Computed values

formula, space group, case, functional, remark, result
Ba5PtSe4, I4/mmm, electron transport, r²SCAN + SOC, -, thermoelectric power (TEP) at 300 K with doping of 1e+18 per cubic centimetre -469 uV/K; thermoelectric power (TEP) at 300 K with doping of 1e+19 per cubic centimetre -271 uV/K; thermoelectric power (TEP) at 300 K with doping of 1e+20 per cubic centimetre -84 uV/K
RbBa4Sb3O, I4/mcm, holes, HSE06 + SOC, -, thermoelectric power (TEP) at 300 K with doping of 1e+18 per cubic centimetre 568 uV/K; thermoelectric power (TEP) at 300 K with doping of 1e+19 per cubic centimetre 372 uV/K; thermoelectric power (TEP) at 300 K with doping of 1e+20 per cubic centimetre 195 uV/K; thermoelectric power (TEP) at 300 K with doping of 1e+21 per cubic centimetre 64 uV/K
GaSe2, P-1, electrons, r²SCAN + SOC, "The undoped crystal's own electrons and holes change the coefficient by 10 μV/K or more up to 10¹⁸ per cm³ at 900 K, and the second set's often at heavier doping and lower temperature too. Those values hang on the gap, and on giving electrons and holes the same relaxation time. r2SCAN usually makes a gap too narrow. HSE06 gives these bands a gap of 1.34 eV", thermoelectric power (TEP) at 300 K with doping of 1e+18 per cubic centimetre -377 uV/K; thermoelectric power (TEP) at 300 K with doping of 1e+19 per cubic centimetre -191 uV/K; thermoelectric power (TEP) at 300 K with doping of 1e+20 per cubic centimetre -70 uV/K; thermoelectric power (TEP) at 300 K with doping of 1e+21 per cubic centimetre -25 uV/K
Rb2Al2Sb2O7, P-3m1, electron transport, HSE06 + SOC, -, thermoelectric power (TEP) at 300 K with doping of 1e+18 per cubic centimetre -516 uV/K; thermoelectric power (TEP) at 300 K with doping of 1e+19 per cubic centimetre -319 uV/K; thermoelectric power (TEP) at 300 K with doping of 1e+20 per cubic centimetre -141 uV/K; thermoelectric power (TEP) at 300 K with doping of 1e+21 per cubic centimetre -42 uV/K